Calculated properties

r2SCAN-D4//ωB97X-D3(BJ) run on electron ionization of gaseous Nb(CF3)Cl4 with neutral loss of NbCl4 to leave CF3⁺ and 2 free electrons (remark: not checked against measurements) finished: thermodynamic energy threshold E_thr at 0 K = 10.65 eV
ωB97M-V//ωB97X-D3(BJ) run on the gas-phase dissociative ionization e⁻ + InCp3 → InCp2 + Cp⁺ + 2 e⁻ (remark: not checked against measurements) finished: thermodynamic energy threshold E_thr at 0 K = 10.42 eV
B2GP-PLYP-D3(BJ)//ωB97X-D3(BJ) run on gas-phase dissociative ionization e⁻ + Sc(NHMe)3 → Sc(NHMe)2 + NHMe⁺ (rearranged) + 2 e⁻ (remark: not checked against measurements) finished: thermodynamic energy threshold E_thr at 0 K = 9.98 eV
CCSD(T)//ωB97X-D3(BJ) run on the gas-phase dissociative ionization e⁻ + SnMe3(NHMe) → SnMe2(NHMe) + CH3⁺ + 2 e⁻ (remark: not checked against measurements) finished: thermodynamic energy threshold E_thr at 0 K = 12.68 eV
B2GP-PLYP-D3(BJ)//ωB97X-D3(BJ) run on gas-phase dissociative electron attachment e⁻ + Co(CO)2(NO)(NCMe) → Co(CO)2(NCMe)⁻ + NO, NCMe: acetonitrile (remark: not checked against measurements; the double hybrid and the other functionals disagree) finished: thermodynamic energy threshold E_thr at 0 K = -2.70 eV
B2GP-PLYP-D3(BJ)//ωB97X-D3(BJ) run on gas-phase dissociative ionization e⁻ + NiCl2(tmeda) → NiCl(tmeda) + Cl⁺ + 2 e⁻, tmeda: tetramethylethylenediamine (remark: not checked against measurements; the double hybrid and the other functionals disagree) finished: thermodynamic energy threshold E_thr at 0 K = 16.04 eV
B2GP-PLYP-D3(BJ)//ωB97X-D3(BJ) run on gas-phase dissociative attachment (e + Y(OAc)3 → OAc⁻ + Y(OAc)2) (remark: not checked against measurements) finished: thermodynamic energy threshold E_thr at 0 K = 3.03 eV
CCSD(T)//ωB97X-D3(BJ) run on the gas-phase dissociative ionization e⁻ + Zr(allyl)Cl3 → ZrCl3⁺ + allyl + 2 e⁻ (remark: not checked against measurements) finished: thermodynamic energy threshold E_thr at 0 K = 10.66 eV
r2SCAN-D4//ωB97X-D3(BJ) run on gas-phase dissociative ionization e⁻ + Co(EtCp)F → Co(EtCp) + F⁺ + 2 e⁻ (remark: not checked against measurements) finished: thermodynamic energy threshold E_thr at 0 K = 23.01 eV
PBE0-D3(BJ)//ωB97X-D3(BJ) run on gas-phase ion-pair formation e⁻ + GaCl2(NMe2) → GaCl2⁻ + NMe2⁺ (rearranged) + e⁻ (remark: not checked against measurements) finished: thermodynamic energy threshold E_thr at 0 K = 5.91 eV
CCSD(T)//ωB97X-D3(BJ) run on the gas-phase dissociative ionization e⁻ + MoCl(NCMe)2 → Mo(NCMe)2⁺ (rearranged) + Cl + 2 e⁻, NCMe: acetonitrile (remark: not checked against measurements; a large triples correction) finished: thermodynamic energy threshold E_thr at 0 K = 9.98 eV
ωB97M-V//ωB97X-D3(BJ) run on the gas-phase dissociative ionization e⁻ + Se(NEtMe)2 → Se(NEtMe)⁺ + NEtMe + 2 e⁻ (remark: not checked against measurements) finished: thermodynamic energy threshold E_thr at 0 K = 9.36 eV